Simulation summary

Calculations on tetragonal lithium metaborate (P41212, #92) with r2SCAN yield a formation energy of -2.54 eV per atom. When LiBO2 (P21/c) is measured, the formation enthalpy is -1019.2 kJ/mol (298.15 K).
Calculations on rhombohedral Ta2Se5 (R-3m, #166) with r²SCAN+rVV10 yield a formation energy of -0.59 eV per atom.
Calculations on rhombohedral HfVZn2 (R3m, #160) with r2SCAN yield a formation energy of -0.22 eV per atom.
Calculations on trigonal Be2V(PO4)2 (P-3c1, #165) with r²SCAN+U yield a formation energy of -2.71 eV per atom.
With r²SCAN+rVV10, we obtain for Mo(NH3)4O(OH)·2H2O (Cm) a formation energy of -0.67 eV per atom.
Calculations on monoclinic BaBiZnF7 (P21/c, #14) with r2SCAN yield a formation energy of -3.04 eV per atom.
Calculations on rhombohedral ZrSi2N4 (R-3m, #166) with r2SCAN yield a formation energy of -1.19 eV per atom.
With r²SCAN+U+rVV10, we obtain for trigonal PbMnZrO5 (P3, #143) a formation energy of -2.43 eV per atom.
Calculations on hexagonal Zr3O (P63/mcm, #193) with r2SCAN yield a formation energy of -1.44 eV per atom.
With r2SCAN, we obtain for CaZnHf2N4 (P2/m) a formation energy of -1.48 eV per atom.
Calculations on monoclinic Nb3V2Ge (C2, #5) with r2SCAN yield a formation energy of -0.25 eV per atom.
With r²SCAN+U, we obtain for monoclinic NiCoIr2O6 (P21/m, #11) a formation energy of -0.97 eV per atom.
With r2SCAN, we obtain for tetragonal Mn2RhPt (I4/mmm, #139) a formation energy of -0.60 eV per atom.
Calculations on tetragonal Li16Ba3Te11 (P4/mmm, #123) with r²SCAN+rVV10 yield a formation energy of -1.35 eV per atom.
Calculations on monoclinic Nb5Mn4Pd (C2/m, #12) with PBEsol yield a formation energy of -0.06 eV per atom.
Calculations on trigonal Fe2ScIrO6 (P-3m1, #164) with r2SCAN yield a formation energy of -1.92 eV per atom.
With r²SCAN+rVV10, we obtain for trigonal ScSbN (P3m1, #156) a formation energy of -0.98 eV per atom.
With r2SCAN, we obtain for monoclinic W3Sn2 (P21/m, #11) a formation energy of 0.10 eV per atom.
Calculations on trigonal Sc2B (P-3m1, #164) with r2SCAN yield a formation energy of -0.06 eV per atom.
With r2SCAN, we obtain for orthorhombic Zr2Ge3 (Immm, #71) a formation energy of -0.68 eV per atom.
Calculations on trigonal BiIn3Te6 (P3m1, #156) with r²SCAN+rVV10 yield a formation energy of -0.36 eV per atom.
With r2SCAN, we obtain for GeNbO (Amm2) a formation energy of -1.44 eV per atom.
With r²SCAN+rVV10, we obtain for orthorhombic Mn3CP (Cmcm, #63) a formation energy of -0.34 eV per atom.
Calculations on monoclinic Ni3AlSn (P2/m, #10) with r2SCAN yield a formation energy of -0.37 eV per atom.
Calculations on tetragonal Sr2ScO3Cl (P4/nmm, #129) with r²SCAN+rVV10 yield a formation energy of -3.40 eV per atom.
Calculations on orthorhombic ZnTi2GeS6 (Pmn21, #31) (nonmagnetic calculation) with r²SCAN+rVV10 yield a formation energy of -1.13 eV per atom.
Calculations on triclinic CaGa2WTe6 (P-1, #2) with r2SCAN yield a formation energy of -0.56 eV per atom.
Calculations on Cs2BiCu3S4 (C2/m) with r²SCANh yield a formation energy of -0.73 eV per atom.
Calculations on monoclinic SrGaS3 (C2/c, #15) with r2SCAN yield a formation energy of -1.37 eV per atom.
Calculations on cubic manganese diantimonide (Pa-3, #205) with r2SCAN yield a formation energy of -0.08 eV per atom.
With r²SCAN+rVV10, we obtain for monoclinic YbYI5 (C2/m, #12) a formation energy of -1.67 eV per atom.
Calculations on tetragonal SrMn2SiAs (I4mm, #107) with r2SCAN yield a formation energy of -0.65 eV per atom.